Calculated properties

| formula | symmetry | case | method | remark | result |
|---|---|---|---|---|---|
| cubic molybdenum (Mo) | Im-3m, no. 229 | constant hydrostatic P = 8 GPa, tension ∥ [111], other σ<sub>ij</sub> relaxed, σ and ε referenced to the state under P alone | DFT (r2SCAN) | - | distance between the Mo-Mo neighbours that the load stretches most (at 12.5% tensile strain) 3.042 Å; distance between the Mo-Mo neighbours that the load stretches most (at 15% tensile strain) 3.109 Å; distance between the Mo-Mo neighbours that the load stretches most (at 17.5% tensile strain) 3.177 Å; distance between the Mo-Mo neighbours that the load stretches most (at 20% tensile strain) 3.245 Å; distance between the Mo-Mo neighbours that the load stretches most (at 22.5% tensile strain) 3.312 Å; distance between the Mo-Mo neighbours that the load stretches most (at 25% tensile strain) 3.380 Å |
| an extra O atom in amorphous Ru50Ta50 | - | in one cell, at the most stable site, with nearby atoms Ta 2.10, Ta 2.11, Ta 2.11, Ta 2.12, Ru 2.39 Å away, without zero-point energy | DFT (r2SCAN) | not checked against measurements; a learned potential made the glass | solution energy at the most stable site (per atom, from triplet O2 gas) -3.40 eV |
| Σ3 (111)[1-10] symmetric tilt grain boundary in rock-salt TiC | - | - | RPBE | not checked against measurements | grain boundary energy 0.884 J/m² |
| amorphous InGaZnO4 (cooled at 3 K/ps) | - | O atom (bonded to 1 In, 1 Ga and 1 Zn; 2.76 Å from the defect) at an O vacancy holding two H (charge 0; as two H on metals; the missing O was bonded to 1 In, 1 Ga and 2 Zn; nearest metals Ga at 1.9 Å, Zn at 2.2 Å, In at 2.4 Å, Zn at 2.5 Å and Ga at 3.5 Å) | LAK on r2SCAN geometries | such values missed their lab check; a learned potential made the glass | quadrupole coupling C_Q of ¹⁷O 4.97 MHz |
| hydroxylated monoclinic HfO2(-111), with 2.3 terminal OH and 2.3 bridging OH per nm² | - | band of the O-H stretch of hydrogen-bonded OH bonded to two Hf (the higher in wavenumber of 2 such; one mode per cell) at the reacting site after the step O-H* + WF6 → O-WF5* + HF, 1.3 nm² cell | rev-vdW-DF2 | such values missed their lab check in r2SCAN+rVV10; the product may have lower forms | harmonic wavenumber 3425 cm-1 |
| zircon-type ZrSiO<sub>4</sub> | - | Cu interstitial (Cu<sub>i</sub>) | hybrid DFT (HSE06) | a lower state may be missing; the carriers may be the host's own; less sure for a partly filled d or f shell; the host's gap may be too narrow; this method missed its lab check | transition level above valence band (+2/+1) 2.14 eV; transition level below conduction band (+2/+1) 4.31 eV; transition level above valence band (+1/-1) 5.71 eV; transition level below conduction band (+1/-1) 0.74 eV |
| ZB indium arsenide | - | N atom occupying an As lattice site (N<sub>As</sub>), uncharged defects, concentration 1×10^20 cm^-3 | r2SCAN + T-matrix and Boltzmann transport | this method missed its lab check; the host's gap nearly or wholly closes in this functional | mean phonon-defect scattering rate from the mass change alone (0.5 THz) 0.017 ns⁻¹; mean phonon-defect scattering rate from the mass change alone (1 THz) 0.36 ns⁻¹; mean phonon-defect scattering rate from the mass change alone (1.5 THz) 4.0 ns⁻¹; mean phonon-defect scattering rate from the mass change alone (2 THz) 7.8 ns⁻¹ |
| amorphous SiO<sub>2</sub> with 4.1 OH per 100 Å² of surface | - | reaction O-H* + HfCp(NMe2)3 → O-Hf(C5H5)(NMe2)2* + HNMe2 (HfCp(NMe2)3 = (cyclopentadienyl)tris(dimethylamido)hafnium) at a full inhibitor layer of (dimethylamino)trimethylsilane (bound by SiMe3(NMe2) + H* → SiC3H9* + C2H7N; 2.8 per nm²), less one molecule per cell,, 1.45 nm² periodic slab, gas held at 10 Pa | transition-state theory on HSE06-D3(BJ)//r2SCAN+rVV10 | not checked against measurements; one patch of a glass that a learned potential made; the slab has a lower form; with estimated vibrations | Arrhenius activation energy of the reaction from the adsorbed state (250 °C) 0.20 eV; log10 of the rate constant of the reaction from the adsorbed state in s⁻¹ (250 °C) 9.5; log10 of the reverse rate constant in s⁻¹ (250 °C) 11.2; log10 of the reaction probability per collision (250 °C) -2.7 |
| beta-silicon nitride | P6<sub>3</sub>/m, no. 176 | Ta atom occupying a Si lattice site (Ta<sub>Si</sub>), net magnetization 0 μB (q = -1), 1 μB (q = -2) | DFT (r2SCAN) | the spin is unsure; such values missed their lab check | relaxation energy (charge -1, from the geometry of charge -2) 0.75 eV; Huang Rhys factor (charge -1, from the geometry of charge -2) 18; effective phonon energy (charge -1, along the -1/-2 configuration coordinate) 34 meV; relaxation energy (charge -2, from the geometry of charge -1) 0.72 eV; Huang Rhys factor (charge -2, from the geometry of charge -1) 16; effective phonon energy (charge -2, along the -1/-2 configuration coordinate) 34 meV |
| the reaction cyclo[C(CHC)CHCHCHCH]* → CHCHCHC(CH)CHC* on Rh(111) precovered with 3.0 I per nm² | - | 1.01 nm² cell | RPBE//rev-vdW-DF2 | not checked against measurements | reaction energy (each species adsorbed separately) 0.95 eV |
| splitting of Ni(CH<sub>2</sub>CHCH<sub>2</sub>)(CH<sub>2</sub>CHCH)* into co-products Ni(CH<sub>2</sub>CHCH<sub>2</sub>)* and CH<sub>2</sub>CHCH* on the (111) face of nickel | - | - | RPBE//rev-vdW-DF2 | this method puts whole depositions too far uphill | reaction energy (each species adsorbed separately) 0.16 eV |
| reactant complex of the gas-phase reaction MoH2Cp2 + Si(OSiH3)3 → MoHCp2 + SiH(OSiH3)3 | - | doublet; second reactant: a molecular model of an E′ centre, which is a threefold Si with an unpaired electron; surface modeled: silica | ωB97X-D3(BJ) | - | entropy at 298 K and 1 bar relative to the separated reactants -209.6 J/(mol K); Mo-Si distance (additional bond between the two reactants) 2.42 Å; Mo-Si Mayer bond order (additional bond between the two reactants) 0.84; H-Si distance (additional bond between the two reactants) 2.01 Å; H-Si Mayer bond order (additional bond between the two reactants) 0.18; total Hirshfeld charge on the first reactant's atoms 0.25 e |
| wurtzite gallium nitride | P6<sub>3</sub>mc, no. 186 | B–vacancy defect pair (B<sub>Ga</sub>–Vac<sub>Ga</sub>), charge -1, spin 1, about C1 symmetry, nucleus: Ga with 4 N at 1.92 to 1.99 Å, 3.62 Å from the atom with the most spin | r2SCAN on HSE06 geometries | the isotropic part lacks core polarization; in a test radical the isotropic part was over 25% off the all-electron value | isotropic ⁶⁹Ga hyperfine coupling a -53.7 MHz; axial ⁶⁹Ga hyperfine coupling b (A∥ = a + 2b) 0.49 MHz |
| hydrogen-passivated silicon (001) 2×1 surface at +1.5% strain parallel to the surface | - | reaction SiCl2(g) + H* → SiHCl2* (insertion in a surface bond) at a surface Si atom, slab model with a 2.44 nm² lateral cell | transition-state theory on RPBE//r2SCAN+rVV10 | not checked against measurements | log10 of the rate of crossing the barrier in s⁻¹ (from the gas at 1 Torr, per free site, 400 °C) -4.5; log10 of the rate of crossing the barrier in s⁻¹ (from the gas at 1 Torr, per free site, 600 °C) -3.1; log10 of the rate of crossing the barrier in s⁻¹ (from the gas at 1 Torr, per free site, 800 °C) -2.2; log10 of the rate of crossing the barrier in s⁻¹ (from the gas at 1 Torr, per free site, 1000 °C) -1.5 |
| Zr adatom on suspended graphene with a 5-7 tilt grain boundary (misorientation angle 21.8°) | - | - | HSE06+rVV10 on r2SCAN+rVV10 geometries | the same calculation in r2SCAN+rVV10 missed its lab check | binding energy (at its deepest site, against the free atom, positive if bound) 3.36 eV; energy relative to the free atom (at the transition state for passing through) 2.38 eV; energy relative to an adatom on the pristine sheet (at its deepest site) -1.35 eV; energy relative to an adatom on the pristine sheet (at the transition state for passing through) 4.39 eV |
| InP(110) surface without adsorbates | - | reaction Be (adatom) + In (top layer) → Be (top layer) + In (adatom) (an adatom's exchange into the top layer), slab model with a 1.47 nm² lateral cell | rev-vdW-DF2//r2SCAN+rVV10 | not checked against measurements | reaction energy -1.43 eV |